First-principles data

| compound | system | method | result |
|---|---|---|---|
| the reactant complex of the gas-phase ligand exchange SiF2(CH3)2 + Al(CH3)3 → SiF(CH3)3 + Al(CH3)2F | singlet | ωB97X-D3(BJ) | r_Si–F (bond cleaved in the reaction) 1.65 angstrom; Si–F Mayer BO (bond cleaved in the reaction) 0.89; r_Al–C (bond cleaved in the reaction) 1.97 angstrom; Al–C Mayer BO (bond cleaved in the reaction) 1.02; Si-C internuclear distance for the bond formed in going from reactants to products 3.66 angstrom; Mayer bond order of the Si–C bond formed in the reaction 0.00 |
| the transition state of the gas-phase ligand exchange WOF4 + SiCl(CH3)3 → WOClF3 + SiF(CH3)3 | singlet path | ωB97X-D3(BJ) | incipient Si–F bond distance 1.99 angstrom; Mayer bond order of the forming Si-F bond 0.41 |
| WH(O)F$_{3}$···SiF(CH$_{3}$)$_{3}$ product complex formed by gas-phase ligand exchange between WOF$_{4}$ and SiH(CH$_{3}$)$_{3}$ | singlet | ωB97X-D3(BJ) | Si-F internuclear distance for the bond formed in going from reactants to products 1.67 angstrom; Mayer bond order of the Si–F bond formed in the reaction 0.82 |
| the first transition state in the aqueous cleavage of the Si-F bond of Si(OH)3-F by acid hydrolysis with H3O⁺ | no further explicit waters, etchant at 1 mol/L, associative path; at this point: Si-O forms and H transfer | B3LYP-D4/C-PCM | distance between the central Si and the leaving F 1.599 angstrom; imaginary-mode frequency ν$_{i}$ (magnitude) 134 cm^-1; Si···O distance for the bond being formed 2.429 angstrom; angle θ between the incipient bond and the bond to the leaving group (LG) 168 degrees |
| transition state for the gas-phase silylation reaction SiF$_{4}$ + Si$_{2}$Cl$_{6}$ → SiCl$_{3}$SiF$_{3}$ + SiCl$_{3}$F | singlet path | ωB97X-D3(BJ) | incipient Si–F bond distance 1.80 angstrom; Mayer bond order of the forming Si-F bond 0.60 |
| intermediate species in the vapor-phase ligand exchange of ZrF$_{4}$ with SiH$_{2}$Cl$_{2}$ producing ZrHF$_{3}$ and SiHCl$_{2}$F | singlet, with both the old and the new bonds | ωB97X-D3(BJ) | Si-F internuclear distance for the bond formed in going from reactants to products 1.68 angstrom; Mayer bond order of the Si–F bond formed in the reaction 0.88 |